Calculated properties

Q: What does r²SCAN give for LaCuGa5 (P4/mmm, #123)?
A: The 5d-projected local density of states at the Fermi level per eV per lanthanum atom is 0.40, the 4f-projected local density of states at the Fermi level per eV per lanthanum atom is 0.15, the 3d-projected local density of states at the Fermi level per eV per copper atom is 0.14, the 4s-projected local density of states at the Fermi level per eV per gallium atom is 0.079 and the 4p-projected local density of states at the Fermi level per eV per gallium atom is 0.30.

Q: What does r²SCAN give for Er2Rh3Ge5 (C2/c, #15)?
A: The 5d-projected local density of states at the Fermi level per eV per erbium atom is 0.43, the 4d-projected local density of states at the Fermi level per eV per rhodium atom is 0.63, the 4s-projected local density of states at the Fermi level per eV per germanium atom is 0.043 and the 4p-projected local density of states at the Fermi level per eV per germanium atom is 0.24.

Task: estimate the r2SCAN+rVV10 result for Ga2GeBr6Cl2 (P-3, #147).
Answer: conduction-band effective mass parallel to the ab plane 0.44 m₀ and electron effective mass along the c axis 1.0 m₀

Q: What does r²SCAN give for ZrCrSi (I4/mmm, #139)?
A: The lightness in the CIE L*a*b* color space is 75, the CIE 1976 a* coordinate is 3, the CIELAB b* is 3 and the chroma in the CIE L*a*b* colour space is 4.